{"compound": "C2H6ClCuSe", "space_group": "P2_1/c, No. 14", "method": "r²SCAN+rVV10", "rms displacement of Cl along the a axis at 298 K [angstrom]": 0.176, "rms displacement of Cl along the b axis at 298 K [angstrom]": 0.185, "Cl c-axis RMS displacement at 298 K [angstrom]": 0.175}
{"compound": "Ba4ZrSe6", "space_group": "R-3c", "method": "r²SCAN+rVV10", "Ba c-axis RMS displacement at 298 K [angstrom]": 0.104, "root-mean-square displacement of barium perpendicular to the c axis at 298 K [angstrom]": 0.111, "Zr c-axis RMS displacement at 298 K [angstrom]": 0.084, "root-mean-square displacement of zirconium perpendicular to the c axis at 298 K [angstrom]": 0.096, "Se c-axis RMS displacement at 298 K [angstrom]": 0.098, "root-mean-square displacement of selenium perpendicular to the c axis at 298 K [angstrom]": 0.105}
{"compound": "AuIrS2", "space_group": "P6_3/mmc, No. 194", "method": "DFT (r2SCAN)", "Au c-axis RMS displacement at 298 K [angstrom]": 0.059, "root-mean-square displacement of gold perpendicular to the c axis at 298 K [angstrom]": 0.126, "Ir c-axis RMS displacement at 298 K [angstrom]": 0.053, "root-mean-square displacement of iridium perpendicular to the c axis at 298 K [angstrom]": 0.054, "S c-axis RMS displacement at 298 K [angstrom]": 0.056, "root-mean-square displacement of sulfur perpendicular to the c axis at 298 K [angstrom]": 0.066}
{"compound": "CoNbO4", "space_group": "C2/m, No. 12", "method": "r²SCAN+U", "rms displacement of O along the a axis at 298 K [angstrom]": 0.073, "rms displacement of O along the b axis at 298 K [angstrom]": 0.078, "O c-axis RMS displacement at 298 K [angstrom]": 0.071}